Computed values

* freestanding (010) film of orthorhombic TiO<sub>2</sub> (brookite, space group Pbca) with a thickness of 6 cation layers, HF adsorbed on both surfaces at 2 per 47 Å² each, indexed to lattice parameters 9.2, 5.4 and 5.1 Å: r2SCAN+rVV10 (remark: not checked against measurements) tensile (+) or compressive (−) surface stress along the cell's 5.12 Å axis -0.87 N/m, in-plane surface stress normal to the 5.12 Å lattice vector (positive = tensile) -0.78 N/m, magnitude of the shear component of the surface stress along the 5.12 Å axis 0.01 N/m